First-principles data

Formula & Symmetry & Method & Remark & Energy of mixing from MgC2 and BeC2 in the P42/mnm structure [meV/atom] \\
\hline
MgBe$_3$C$_8$ & Immm & r2SCAN+rVV10 & doubtful: the cell and its end members may not have kept one structure & 60.70 \\